[DFT (PBEsol)] CaCP2 in R-3m: elastic constant C44 = -1.88 GPa
[PET-MAD-S 1.6 (machine-learned potential)] Y3ScC2 in R-3m: elastic constant C44 = 20.48 GPa, highest zone-centre vibration of the computed cell = 497.3 cm⁻¹, energy of mixing from Y2C and Sc2C in the R-3m structure = 11.43 meV/atom, Poisson's ratio (Hill average) = 0.227, longitudinal speed of sound in a polycrystal = 4.769 km/s, transverse speed of sound in a polycrystal = 2.835 km/s
[PBEsol+U] SrWF6 in P312: elastic constant C44 = 25.56 GPa, Poisson's ratio (Hill average) = 0.332, longitudinal speed of sound in a polycrystal = 2.949 km/s, transverse speed of sound in a polycrystal = 1.478 km/s, elastic Debye temperature = 191.5 K
[Stillinger-Weber (force field)] Cd2HgZnSe4 in P-4m2: elastic constant C44 = 29.45 GPa, Poisson's ratio (Hill average) = 0.294, longitudinal speed of sound in a polycrystal = 3.806 km/s, transverse speed of sound in a polycrystal = 2.057 km/s, elastic Debye temperature = 229.3 K
[DFT (PBEsol)] wurtzite BeO in P63mc: elastic constant C44 = 136.8 GPa, Poisson's ratio (Hill average) = 0.213, longitudinal speed of sound in a polycrystal = 11.84 km/s, transverse speed of sound in a polycrystal = 7.149 km/s, elastic Debye temperature = 1237 K [measured: C44 153 GPa (bromellite, 298 K), Poisson's ratio 0.26 (ceramic), longitudinal speed of sound 12.05 km/s (bromellite, polycrystal, 298 K, ultrasonic interferometry), transverse speed of sound 7.41 km/s (298 K), Debye temperature 1261.8 K (wurtzite, 298 K, from elastic constants, Hill average of single-crystal constants, ultrasonic pulse)]
[DFT (PBEsol)] Zr3PbO8 in I-42m: elastic constant C44 = 22.17 GPa, Poisson's ratio (Hill average) = 0.377, longitudinal speed of sound in a polycrystal = 5.796 km/s, transverse speed of sound in a polycrystal = 2.576 km/s, elastic Debye temperature = 382.5 K
[PET-OMat-S (machine-learned potential)] ScNb2Zn in P4/mmm (remark: doubtful: the cell is unstable against strain in DFT): elastic constant C44 = 59.94 GPa, Poisson's ratio (Hill average) = 0.364
[PET-OMat-S (machine-learned potential)] Co2TaSi3 in P-4m2: elastic constant C44 = 27.98 GPa, Poisson's ratio (Hill average) = 0.374, longitudinal speed of sound in a polycrystal = 5.685 km/s, transverse speed of sound in a polycrystal = 2.552 km/s, elastic Debye temperature = 355.4 K
[PET-OMat-S (machine-learned potential)] ordered HgS0.4Se0.2Te0.4 in R3m: elastic constant C44 = 12.73 GPa, Poisson's ratio (Hill average) = 0.339, longitudinal speed of sound in a polycrystal = 2.814 km/s, transverse speed of sound in a polycrystal = 1.389 km/s, elastic Debye temperature = 146.8 K
[PET-OMat-S (machine-learned potential)] BaLa in P-3m1: elastic constant C44 = 4.82 GPa, Poisson's ratio (Hill average) = 0.315, longitudinal speed of sound in a polycrystal = 2.198 km/s, transverse speed of sound in a polycrystal = 1.143 km/s, elastic Debye temperature = 105.0 K
[PET-OMAD-S (machine-learned potential)] Zr2N in P4_2/mnm: elastic constant C44 = 108.6 GPa, Poisson's ratio (Hill average) = 0.265
[SevenNet-0 (machine-learned potential)] ilmenite-type CaPbO3 in R-3: elastic constant C44 = 39.54 GPa, Poisson's ratio (Hill average) = 0.319, longitudinal speed of sound in a polycrystal = 4.808 km/s, transverse speed of sound in a polycrystal = 2.478 km/s, elastic Debye temperature = 334.6 K
[rVV10] GeZr2S3Se3 in P3m1: elastic constant C44 = 8.78 GPa, Poisson's ratio (Hill average) = 0.274
[PET-OMAD-S (machine-learned potential)] MgTaPd6 in P4/mmm: elastic constant C44 = 98.66 GPa, Poisson's ratio (Hill average) = 0.302, longitudinal speed of sound in a polycrystal = 4.861 km/s, transverse speed of sound in a polycrystal = 2.588 km/s, elastic Debye temperature = 349.8 K
[PET-OMAD-S (machine-learned potential)] BeGaAlSe4 in I-4: elastic constant C44 = 40.77 GPa, Poisson's ratio (Hill average) = 0.242, longitudinal speed of sound in a polycrystal = 4.401 km/s, transverse speed of sound in a polycrystal = 2.569 km/s, elastic Debye temperature = 302.9 K
[PET-OMat-S (machine-learned potential)] La2IrTe in R-3m: elastic constant C44 = 29.76 GPa, Poisson's ratio (Hill average) = 0.316, longitudinal speed of sound in a polycrystal = 3.412 km/s, transverse speed of sound in a polycrystal = 1.770 km/s, elastic Debye temperature = 188.7 K
[HSE12s] NbVRu2 in P4/mmm: elastic constant C44 = 75.55 GPa
[PET-OMat-S (machine-learned potential)] Y3ScC2Te2 in P3m1: elastic constant C44 = 64.88 GPa, Poisson's ratio (Hill average) = 0.227, longitudinal speed of sound in a polycrystal = 5.393 km/s, transverse speed of sound in a polycrystal = 3.204 km/s, elastic Debye temperature = 380.7 K
[DFT (PBEsol)] InAlSe3 in R32: elastic constant C44 = 21.68 GPa, Poisson's ratio (Hill average) = 0.337, longitudinal speed of sound in a polycrystal = 4.407 km/s, transverse speed of sound in a polycrystal = 2.184 km/s, elastic Debye temperature = 257.2 K
[MACE-MPA-0 (machine-learned potential)] AgGaAl5 in P4/mmm: elastic constant C44 = 14.65 GPa, Poisson's ratio (Hill average) = 0.402, longitudinal speed of sound in a polycrystal = 4.689 km/s, transverse speed of sound in a polycrystal = 1.900 km/s, elastic Debye temperature = 244.4 K
[SevenNet-l3i5 (machine-learned potential)] ordered Cd0.2Zn0.8Te in R3m: elastic constant C44 = 14.74 GPa, Poisson's ratio (Hill average) = 0.318, longitudinal speed of sound in a polycrystal = 3.442 km/s, transverse speed of sound in a polycrystal = 1.777 km/s, elastic Debye temperature = 188.7 K
[SevenNet-0 (machine-learned potential)] Li2TlAsO4 in I-42m: elastic constant C44 = 4.67 GPa, Poisson's ratio (Hill average) = 0.392, longitudinal speed of sound in a polycrystal = 3.308 km/s, transverse speed of sound in a polycrystal = 1.393 km/s, elastic Debye temperature = 194.1 K
[MACE-MPA-0 (machine-learned potential)] BSi2As in I-42d: elastic constant C44 = 61.07 GPa, Poisson's ratio (Hill average) = 0.267, Vickers hardness (empirical estimate) = 6.560 GPa, longitudinal speed of sound in a polycrystal = 6.117 km/s, transverse speed of sound in a polycrystal = 3.449 km/s, elastic Debye temperature = 452.1 K
[SevenNet-0 (machine-learned potential)] ordered Mg0.8Hg0.2O in I4/m: elastic constant C44 = 83.60 GPa, Poisson's ratio (Hill average) = 0.311, longitudinal speed of sound in a polycrystal = 6.409 km/s, transverse speed of sound in a polycrystal = 3.356 km/s, elastic Debye temperature = 504.6 K